First-principles data

[GGA-PBEsol] NiAs-type nickel monotelluride: direction-averaged ρλ = 8.285 10⁻¹⁶ Ω m², bulk resistivity × MFP, basal plane = 9.665 10⁻¹⁶ Ω m², ρ0 × λ (∥ c) = 6.444 10⁻¹⁶ Ω m², Poisson's ratio (Voigt–Reuss–Hill average) = 0.353, polycrystalline longitudinal elastic wave velocity vl = 4.419 km/s, transverse acoustic velocity vT in polycrystalline form = 2.105 km/s